Computed values

Calculations on IrYF6 [R-3, #148] with PBEsol (remark: doubtful) yield a lowest optical phonon frequency at Γ (imaginary shown as negative) of 68.88 cm-1. With optB88-vdW, we obtain for SrGa2As2 [P63/mmc, #194] a lowest optical phonon frequency at Γ (imaginary shown as negative) of 46.78 cm-1. Calculations on Mg4Au3Sb [I4/mmm, #139] with r2SCAN yield a lowest optical phonon frequency at Γ (imaginary shown as negative) of 26.14 cm-1. With PET-OMAD-S (machine-learned potential), we obtain for Al6MoO12 [R-3, #148] a lowest optical phonon frequency at Γ (imaginary shown as negative) of 199.9 cm-1. With r2SCAN, we obtain for ordered Mg0.5Zn0.5Se [P-6m2, #187] (+3% [0001] uniaxial strain) a lowest optical phonon frequency at Γ (imaginary shown as negative) of -137.3 cm-1. With PBEsol, we obtain for TlS [I4/mcm, #140] (keeping the TlSe lattice) a lowest optical phonon frequency at Γ (imaginary shown as negative) of -26.09 cm-1. With SevenNet-l3i5 (machine-learned potential), we obtain for Sr2ScPt4Ga3 [P-4m2, #115] a lowest optical phonon frequency at Γ (imaginary shown as negative) of 40.64 cm-1. Calculations on RbLiSe [P4/nmm, #129] with PBEsol yield a lowest optical phonon frequency at Γ (imaginary shown as negative) of 68.27 cm-1, an average ε_∞ of 4.213, a long-wavelength index of refraction (isotropic average) of 2.053 and a birefringence (n_e − n_o) of -0.060. With PBEsol, we obtain for LiHg2TlTe4 [I-42m, #121] a lowest optical phonon frequency at Γ (imaginary shown as negative) of 24.02 cm-1. Calculations on Ca3MgZn2N2Sb2 [Pm, #6] with PET-OMat-S (machine-learned potential) yield a lowest optical phonon frequency at Γ (imaginary shown as negative) of 40.61 cm-1. With PBEsol, we obtain for CdZnSeTe [R3m, #160] (keeping the MgZnSeTe lattice) a lowest optical phonon frequency at Γ (imaginary shown as negative) of 31.04 cm-1. With LDA, we obtain for Si [C2/m] a lowest optical phonon frequency at Γ (imaginary shown as negative) of 80.53 cm-1. Calculations on HfTa2SiC4 [P3m1, #156] with HISS yield a lowest optical phonon frequency at Γ (imaginary shown as negative) of 67.84 cm-1. Calculations on Cu8Al [I4/mmm, #139] with GFN1-xTB (tight binding) yield a lowest optical phonon frequency at Γ (imaginary shown as negative) of 29.92 cm-1. With PBEsol, we obtain for SbTeO [I4/mmm] a lowest optical phonon frequency at Γ (imaginary shown as negative) of -78.25 cm-1. Calculations on TiRuAl3 [P3m1, #156] with SevenNet-l3i5 (machine-learned potential) yield a lowest optical phonon frequency at Γ (imaginary shown as negative) of 129.0 cm-1.